Calculated properties

Q: What does r2SCAN+U give for LiNi5CoO8 [Immm]?
A: The max. atomic moment is 1.62 Bohr magnetons, the μ0M is 0.51 T and the abs(P(EF)) is 93 %.

Task: estimate the r2SCANh result for RhSbO4 [I4_1md].
Answer: average volume per atom 11.0 Å³/atom